Q: What does HSE06 with spin-orbit coupling give for KLi₃PbO₄ [P1̄]?
A: The calculated band gap is 3.0 eV.

Q: What does HSEsol give for CuHgMn2O6 [P-1]?
A: The calculated band gap is 2.6 eV.

Task: estimate the DD-RSH-CAM with spin-orbit coupling result for orthorhombic LaYO₃ [Pnma].
Answer: calculated band gap 7.6 eV

Q: What does r2SCAN+rVV10 give for NdPdBr [P-3m1] (remark: 4f levels left out)?
A: The calculated band gap is 0.9 eV.

Task: estimate the r2SCAN result for CaRhAs₂ [Pnma].
Answer: calculated band gap 0.0 eV

Task: estimate the HSE06 result for tetradymite-type Bi₂Te₂Se [R3̄m].
Answer: calculated band gap 0.6 eV
When Bi2Te2Se (R-3m) is measured, the band gap is 0.3 eV.

Q: What does HSE06 give for ullmannite-type BiIrTe?
A: The calculated band gap is 1.0 eV.

Task: estimate the rev-vdW-DF2 result for Y₄P₃ [R3̄m].
Answer: calculated band gap 0.0 eV